Computed values

Within r2SCAN, a sheet of F12MnSb2 (+1.5% in-plane uniaxial strain perpendicular to the shortest lattice vector, other dimensions fixed) is found to have an ionization potential (IP) of 8.57 eV.
Within PBE, a sheet of Hf2Pt2S5Se3 is found to have an ionization potential (IP) of 5.62 eV.
A sheet of GeBi2Te4 was studied in SCAN, where its ionization potential (IP) equals 5.24 eV.
Within PBEsol, a sheet of Cl3Cr2F3 (remark: doubtful) is found to have an ionization potential (IP) of 6.21 eV.
Within r2SCAN, a sheet of GeO4Sn2Zn (remark: doubtful) is found to have an ionization potential (IP) of 5.11 eV.
A sheet of MoSSe3W was studied in PBE (remark: doubtful), where its ionization potential (IP) equals 5.46 eV.
Within rVV10, a sheet of PbSe (in-plane uniaxial ε = -0.5%, ⊥ shortest lattice translation) is found to have an ionization potential (IP) of 4.61 eV.
Within LDA, a sheet of Bi3Sb3SeS2Te6 (remark: doubtful) is found to have an ionization potential (IP) of 5.14 eV.
Within r2SCAN, a sheet of ZrSnS2Se2 (+1% biaxial strain in its plane) is found to have an ionization potential (IP) of 6.62 eV.
A sheet of Sb4Se3Te3 (+3% in-plane biaxial strain) was studied in PBEsol, where its ionization potential (IP) equals 5.34 eV.
Within HSE06, a sheet of SSn is found to have an ionization potential (IP) of 5.02 eV.
Within HSE06@PBE, a sheet of BiCl4Na is found to have an ionization potential (IP) of 8.15 eV.